Crystal & Case & Functional & Remark & Standard deviation over sites at the top of the valence band of the formation energy (charge +2) [eV] \\
\hline
self-trapped holes (a peroxide at charge +2) in amorphous InGaZnO4 of low density (5.53 g/cm³) & Fermi level at EC, referenced to the pristine film & r²SCAN & a learned potential made the glass; not checked against measurements, and a related check on crystals missed & 0.48 \\